Task: estimate the GGA-PBEsol result for trigonal indium aluminum gallium arsenide (InAlGa4As6) (No. 156).
Answer: energy relative to the composition-weighted average of InGa5As6 and InAl5As6 in their P3m1 forms 0.593 meV/atom

Task: estimate the HSE06 result for trigonal indium aluminum gallium arsenide (InAl4GaAs6) (No. 156) (remark: doubtful: it includes the strain energy of another functional's geometry).
Answer: energy relative to the composition-weighted average of InGa5As6 and InAl5As6 in their P3m1 forms 0.312 meV/atom